Computed values

Within optPBE-vdW, L12 TiPd₃ in Pm3̄m (-1% biaxial strain in the (111) plane) is found to have a near-Fermi-level density of states (DOS, window half-width ≈ 0.2 eV) of 0.659 states/eV per atom, an average band velocity magnitude at EF of 1.988 10⁵ m/s, a strain energy per atom of 3.578 meV atom⁻¹ and a mean in-plane stress (negative in compression) of -3.760 GPa.